DFT results

Formula & Space group & System & Functional & Remark & Result \\
\hline
a-InGaZnO4 (cooling rate 270 K/ps) & - & O atom (of a hydroxyl; neighbours Ga at 1.93 Å (which has 4 O), In at 2.35 Å (6 O); H at 0.975 Å; 0.97 Å from the defect) at interstitial H (charge +1; as a hydroxyl; nearest metals Ga at 2.4 Å, In at 2.6 Å, In at 2.8 Å, Zn at 2.9 Å and Ga at 3.1 Å), spectrum broadened by 1 eV, photon energies calibrated using the experimental ZnO peak & r²SCAN with half a core hole & not checked against measurements; a learned potential made the glass & σ_peak (O K-edge absorption, 1st of 2 peaks) 1.33 Mb; absolute height of the 2nd of 2 peaks in the oxygen K-edge absorption spectrum 0.40 Mb \\
cubic rhodium aluminide & Pm-3m & Mo diffusing by the vacancy mechanism, Al-site substitutional–vacancy pair, vacancy also on the Al site & optB86b-vdW on r²SCAN geometries & not checked against measurements; activation energies built on it missed their lab check & 3D migration barrier 2.92 eV; maximum saddle-point energy of the dopant-moving jumps, with the lowest dopant–vacancy pair as zero 2.92 eV \\
SiO2/Si3N4 & - & Si atom (bonded to 1 O at 1.71 Å, 3 N at 1.75 to 1.81 Å and 1 Se at 2.44 Å; bonded to the added Se; 2.0 Å into the amorphous Si3N4 from the interface) at an N dangling bond (backed by two Si) with Se in place of the N (charge -2; 3.7 Å into the amorphous Si3N4 from the interface) in a stack & r²SCAN ΔSCF on HSE06 geometries & atoms' shifts narrowly missed their lab check; one small model of the interface; atoms move off their sites; the frozen core made Si's shifts 12% too large in test molecules & ΔBE(Si 2p) vs. the interior mean of defect-free amorphous Si3N4 -1.52 eV \\
surface reaction CH3CH2OH* + F* ⟶ CH3CH2O* + HF* on the Pt(111) slab & - & - & harmonic transition-state theory on RPBE//rev-vdW-DF2 & - & log10 of the reverse rate coefficient in s⁻¹ per surface site at 300 °C, for unit coverages of the reacting species 11.1 \\
a-In–Ga–Zn–O with cation ratio In:Ga:Zn = 2:1:3 & - & O atom (bonded to 2 In and 2 Zn at 1.89 to 2.26 Å), quenched sample no. 3, free of defects & r²SCAN with semicore states & such values missed their lab check; a learned potential made the glass & ¹⁷O C_Q 1.06 MHz \\
In-substituted cubic ZnS (F-43m) ([In] = 4.0×10²⁰ cm⁻³, 1.56% of Zn sites) & - & periodic dopants in charge state q = 0, undoped lattice parameters from r2SCAN, w/o SOC & LAK on r²SCAN geometries & not checked against measurements & magnetic moment per impurity atom 1 Bohr magnetons; magnetic moment of the indium atom 0.30 Bohr magnetons; magnetic moment on the atoms neighboring In 0.40 Bohr magnetons \\
orthorhombic titanium disilicide & Cmcm & freestanding 2.25 nm (010) film, atomic layers: 16, termination: Si on Ti (both faces), unrelaxed first interlayer spacing: 1.99 Å, temperature: 300 K, current direction: [100] & PBEsol on rescaled r²SCAN geometries & not checked against measurements & ballistic conductance per unit width 13.0 G₀/nm; area-normalized ballistic conductance 0.448 ×10¹⁵ S/m²; per-area ballistic conductance ratio (G/A)/(G/A)_bulk 1.18; σ/σ_bulk in the constant relaxation time approximation with τ = τ_bulk 1.11 \\
fluorinated wurtzite ZnO(10-10), with 11.9 F per nm² & - & O atom (bonded to H and C; donating an H bond to F) of intact adsorbed HCOOH, coverage 0.75 per nm² & r²SCAN+rVV10 & the surface is metastable, as it has a lower form; at best metastable, as a reacted form is lower & bond length d(O-H) 1.01 Å; bond length d(O-C) 1.29 Å; H···F distance of the donated hydrogen bond 1.55 Å; height h above the top non-H atom of the adsorbate-free slab 1.6 Å \\
a-In–Ga–Zn–O with cation ratio In:Ga:Zn = 3:1:1 & - & O atom (bonded to 2 In and 1 Zn; 3.32 Å from the defect) at an O vacancy with one H 2.2 Å away (charge -1; as H on metal; the missing O was bonded to 2 In and 1 Zn; the metals nearest to the vacant site are In at 1.6 Å, Zn at 1.7 Å, In at 2.4 Å, Ga at 3.3 Å and In at 3.5 Å) & HSE06 on r²SCAN geometries & such values missed their lab check; a learned potential made the glass; it may ionize in a larger cell; metals trap two of the electrons, and in HSE06 such forms are almost never as stable as charge +1 & ¹⁷O C_Q 5.42 MHz \\
single Rh adatom at a densely packed step edge of Au(100) & - & - & transition-state theory on RPBE with r²SCAN+rVV10's prefactor & the same calculation in r2SCAN+rVV10 missed its lab check on barriers; the adatom is metastable, as it's lower once it enters or rearranges the surface; functionals disagree on its spin & edge-diffusion jump rate per path along the base of the step at 25 °C 910 s⁻¹; edge-diffusion jump rate per path along the base of the step at 100 °C 79000 s⁻¹; edge-diffusion jump rate per path along the base of the step at 250 °C 1.3e+07 s⁻¹; edge-diffusion jump rate per path along the base of the step at 400 °C 2.1e+08 s⁻¹ \\
4H-silicon carbide & P6_3mc & substitutional Be impurity at the Si site adjacent to a substitutional B impurity at the Si site, most stable configuration of each charge state & DD-r²SCAN & not checked against measurements & relaxation volume in charge state -1 with the Fermi level at the valence band maximum -5.5 Å³; ΔV_rel (q = -1, E_F = E_C) -5.9 Å³; strain derivative of the defect formation energy, dE_f/dε, for biaxial tension in the (001) plane, q = -1, E_F at the VBM 196 meV/%; minimum ∂E_form/∂ε over orientations, uniaxial tension along [100] with lateral relaxation, charge state -1, Fermi level at E_v 49 meV/%; upper limit over orientations of the formation energy vs. tensile strain slope, uniaxial stress along [100], charge -1, Fermi energy at the valence band edge 107 meV/% \\
gas-phase reaction BH2N(C(CH3)(NCH3))(CH3) → BHN(C(CH3)(NCH3))(CH3) + H & - & - & a collision-limit estimate on PBE0-D3(BJ) with Lindemann falloff & not checked against measurements & log10 of the upper limit to the rate constant in s⁻¹ at 300 °C in 100 Pa of N2 -13.9 \\
a-In–Ga–Zn–O with cation ratio In:Ga:Zn = 3:2:1 & - & O atom (bonded to 1 In and 2 Ga; 2.69 Å from the defect) at interstitial H (charge +1; as a hydroxyl; nearest metals Ga at 2.3 Å, Zn at 2.5 Å, Ga at 2.7 Å, In at 2.7 Å and Ga at 3.0 Å) & DFT (r2SCAN) & such values missed their lab check; a learned potential made the glass & ¹⁷O C_Q 5.68 MHz; electric-field-gradient (EFG) asymmetry η 0.60 \\
Ce(C2H4NO2)(H2O)6²⁺ (aq) & - & dodecahedral, doublet, ligand bound by 1 O on N and 1 carbonyl O, protonated at amide N; ligand, in any protonation state: acetohydroxamate & B3LYP-D4/C-PCM with 12 explicit outer waters & - & d_mean(Ce–O_carbonyl) 2.462 Å; mean bond length from Ce to the ligand's O on N 2.523 Å; mean cerium–oxygen distance for inner-sphere water ligands 2.599 Å; number of hydrogen bonds donated to outer-sphere water molecules 12; n_HB accepted from outer-shell waters 6 \\
cubic aluminum arsenide & F-43m & under (110)[001] shear, all other stress components relaxed & DFT (r2SCAN) & - & strain normal to the shear plane at 21% shear strain 1.1 %; strain normal to the shear plane at 24.5% shear strain 2.1 %; strain normal to the shear plane at 28% shear strain 3.7 %; strain normal to the shear plane at 28.9% shear strain 4.8 %; strain normal to the shear plane at 29.8% shear strain 5.7 % \\
amorphous Ga-Zn oxide (Ga:Zn = 5:1) & - & H atom (neighbours Ga at 1.66 Å (which has 3 O), Ga at 1.73 Å (3 O); nearest O at 2.72 and 2.73 Å) at an O vacancy holding one H (charge +1; as H on metal; the missing O was bonded to 3 Ga; nearest metals Ga at 1.6 Å, Ga at 1.9 Å, Ga at 3.0 Å, Ga at 3.2 Å and Ga at 3.6 Å) & DFT (r2SCAN) & such values missed their lab check, which had only other elements; a learned potential made the glass; includes a lasting rearrangement of the glass & quadrupolar coupling C_Q(²H) 0.096 MHz; electric-field-gradient (EFG) asymmetry η 0.11 \\